diffusion of Ge along the (10-11)[1-210] symmetric tilt GB in hcp Ru by RPBE (remark: the same calculation in r2SCAN missed its lab check) -> relative stability of substitutional Ge (energy above the lowest-energy Ge state there) 0.00 eV, energy of the Ge_Ru–V_Ru pair relative to the most stable Ge state there 1.67 eV